DFT results

Ru on Se's site in free-standing monolayer 2H-WSe2 by r²SCAN+rVV10 + spin-orbit coupling (remark: such values missed their lab check) → transition level above valence band (+1/0) -0.11 eV, transition level below conduction band (+1/0) 1.52 eV, transition level relative to the vacuum level (+1/0) -5.20 eV, transition level above valence band (0/-1) 1.29 eV, transition level below conduction band (0/-1) 0.12 eV, transition level relative to the vacuum level (0/-1) -3.80 eV
Ru(chd)(CO)2 adsorbed on Al-terminated RuAl(100), chd: 1,3-cyclohexadiene by rev-vdW-DF2 (remark: this method missed its lab check) → formation energy (against Ru(s), CH4(g), H2O(g) and H2(g)) 7.56 eV
hydrogenated amorphous silicon carbonitride (SiCN:H) with 39% H (modelled as Si36N22C28H54), one H2 molecule, at one cell's lowest site, centred 2.2 Å from the nearest atom of the undisturbed glass, closest contact H to H 2.17 Å, at rest by r²SCAN+rVV10 (remark: the glass is a bond-switching model) → harmonic wavenumber of the guest with the glass held still (highest mode) 4320 cm-1, harmonic wavenumber of the guest with the glass held still (2nd highest mode) 370 cm-1, harmonic wavenumber of the guest with the glass held still (3rd highest mode) 260 cm-1, harmonic wavenumber of the guest with the glass held still (4th highest mode) 220 cm-1, harmonic wavenumber of the guest with the glass held still (5th highest mode) 180 cm-1, harmonic wavenumber of the guest with the glass held still (6th highest mode) 120 cm-1
α-cristobalite SiO₂(101) surface with 4.9 single silanol groups per nm², band of the rock of CH3 bonded to N (mixed with the antisymmetric N-C stretch of CH3 bonded to N; the 4th highest in wavenumber of 4 such; one mode per cell) at the reacting site after the step O-H* + SiMe2(NMe2)2 → O-SiMe2(NMe2)* + HNMe2, computational cell 1.6 nm² in area by r²SCAN+rVV10 (remark: not checked against measurements; the product may have lower forms) → infrared intensity (per cell, field normal to the surface) 9.1 km/mol